Simulation summary

Hf7TiC5 (space group Cm) by revTPSS (remark: doubtful: it includes the strain energy of another functional's geometry) → Hf8C5–Ti8C5 mixing energy (R-3m endmembers as reference) 12.98 meV per atom
Hf4Ti4C5 (space group C2/m) by revTPSS (remark: doubtful: it includes the strain energy of another functional's geometry) → Hf8C5–Ti8C5 mixing energy (R-3m endmembers as reference) 30.26 meV per atom